Computed values

OH⁻ cleavage of the Si-O bond in Si(GeH3)3-OH, a cluster model of SiGe, in aqueous solution, 3 additional explicit water molecules, 1 M etchant, associative mechanism
functional: ωB97M-V/SMD//B3LYP-D4
remark: this method missed its lab check
Gibbs free energy of association of the separated reactants into the reactant complex at 25 °C: -15.6 kJ mol⁻¹
activation free energy ΔG‡ from the isolated reactants to TS1 at 25 °C (H transfer with formation of the Si-O bond): 34.6 kJ mol⁻¹
Gibbs energy of the addition intermediate at 25 °C measured from the isolated reactants: 4.7 kJ mol⁻¹
Gibbs energy of the Si–O cleavage/H-transfer transition state TS2 at 25 °C relative to the reactants at infinite separation: 38.4 kJ mol⁻¹
ΔG_PC relative to isolated reactants (T = 25 °C): -15.5 kJ mol⁻¹

the aqueous cleavage of the Si-O bond of Si(OH)2-O in the ring Si(OH)2O(SiH2O)2 (a cluster model of strained SiO2) by water (helped by H3PO4), 3 further explicit waters, etchant at 1 mol/L, associative path
functional: r2SCAN-D4/SMD//B3LYP-D4
remark: this method missed its lab check
Gibbs free energy of association of the separated reactants into the reactant complex at 25 °C: 12.3 kJ mol⁻¹
ΔG for forming the first intermediate, an adduct, from the separate reactants at 25 °C: 44.8 kJ mol⁻¹

Si(OH)F2-GeH3 + H2O2 reaction in water (Si–Ge bond oxidation, cluster model of SiGe), extra explicit H2O: 3, etchant: 1 mol/L, reaction type: multistep oxidation
functional: PBE0-D3(BJ)/SMD//B3LYP-D4
remark: this method missed its lab check
Gibbs free energy of association of the separated reactants into the reactant complex at 25 °C: 19.4 kJ mol⁻¹
Gibbs energy of the addition intermediate at 25 °C measured from the isolated reactants: 43.8 kJ mol⁻¹
ΔG(isolated reactants → TS2) at 25 °C (Ge-O formation, Si-Ge and O-O cleavage and H transfer in TS2): 54.4 kJ mol⁻¹
ΔG_PC relative to isolated reactants (T = 25 °C): -441.0 kJ mol⁻¹

aqueous cleavage of the Sn-O bond of Sn(CH3)2(OH)-OSn(OH)2CH3 (a cluster model of a tin-oxo resist) by F⁻, 3 additional explicit waters, etchant concentration 1 mol/L, via initial coordination of the entering group to the metal
functional: r2SCAN-D4/SMD//B3LYP-D4
remark: this method missed its lab check; includes the metal's uptake of water; the metal may hold too few waters; forms with a further bridge, which can be much lower, were left out
Gibbs free energy of association of the separated reactants into the reactant complex at 25 °C: 0.6 kJ mol⁻¹
Gibbs free energy of the first transition state (Sn-F bond formation and Sn-O bond cleavage) relative to the separated reactants at 25 °C: 9.3 kJ mol⁻¹
Gibbs energy with respect to the infinitely separated reactants of the intermediate with the bond intact and a new group other than water coordinated to the metal at 25 °C: -16.3 kJ mol⁻¹
ΔG_PC relative to isolated reactants (T = 25 °C): -1.4 kJ mol⁻¹